Computed values

TaNi12Si3 [Im-3m, No. 229] by PBEsol => shear modulus G 106 GPa, Young modulus 276 GPa
Ag2FeO4 [Fd-3m] by r²SCAN => shear modulus G 15 GPa, Young modulus 43 GPa
HfZr2O6 [P42/nmc] by r²SCAN => shear modulus G 64 GPa, Young modulus 174 GPa
Ba6Mg19Al4 [F-43m, No. 216] by r²SCAN => shear modulus G 18 GPa, Young modulus 44 GPa
Ti2NF2 [P-3m1, No. 164] by r²SCAN => shear modulus G 42 GPa, Young modulus 103 GPa
Mg5IrPt5Zn [Imm2, No. 44] by r²SCAN => shear modulus G 56 GPa, Young modulus 150 GPa
ordered CoSb1.5As0.5 [P2_1, No. 4] by r2SCAN+rVV10 => shear modulus G 81 GPa, Young modulus 199 GPa
C-type Nd2O3 by r²SCAN => shear modulus G 52 GPa, Young modulus 139 GPa